DFT results

* Mg$_{2}$Au$_{5}$P$_{2}$ (space group P4/mmm): GGA-PBEsol (remark: without LO-TO splitting) top optical phonon 389 cm-1
* K$_{2}$AuCuSe$_{2}$ (space group C2/m), -0.75% biaxial strain in the (010) plane: GGA-PBEsol hole mass (harmonic mean over directions) 0.344 m_e, energy relative to the unstrained cell 0.708 meV/atom, mean in-plane stress, positive in tension -0.446 GPa